{"compound": "reaction CHC* → CH* + C* on Ni/Si-terminated NiSi(010) (axes b < a < c)", "method": "rev-vdW-DF2", "remark": "this method missed its lab check; the saddle has no imaginary mode on a rigid slab; the barrier may be too low, as DFT didn't follow the whole path", "activation barrier from the adsorbed reactant [eV]": 0.83}
{"compound": "Rh", "space_group": "Fm-3m", "system": "bound vacancy–nitrogen pair, N coordinated by 5 Rh, vacancy formation energy included, N referenced to gas-phase N2", "method": "PBEsol on rescaled r²SCAN geometries", "remark": "not checked against measurements", "solution energy (without zero-point energy) [eV]": 2.71, "solution energy (with zero-point energy from r2SCAN) [eV]": 2.73}
{"compound": "InGaZnO4", "space_group": "P2/m", "system": "Mg on Zn's site next to interstitial O, Ga and Zn ordered in rows, charge +1, spin 1/2, about Cs symmetry, nucleus: Zn with 4 O at 1.98 to 2.00 Å, 3.08 Å from the atom with the most spin, mean of 2 alike", "method": "DD-PBE0 on HSE06 geometries", "remark": "the isotropic part lacks core polarization", "isotropic ⁶⁷Zn hyperfine coupling a [MHz]": -0.56, "axial ⁶⁷Zn hyperfine coupling b (A∥ = a + 2b) [MHz]": 0.10}
{"compound": "amorphous HfO2 with 6.7 F per nm²", "system": "surface Hf atom (bonded to 4 O and 2 F; 3.4 Å below the surface's top heavy atom)", "method": "HSE06 ΔSCF on r²SCAN+rVV10 geometries", "remark": "its lab check passed, but had no case like this; one small patch, and a learned potential made the glass; the surface is metastable, as it has a lower form; less sure for a transition metal in a compound", "core-level Hf 4f7/2 binding-energy shift (relative to the substrate's own line) [eV]": 0.92}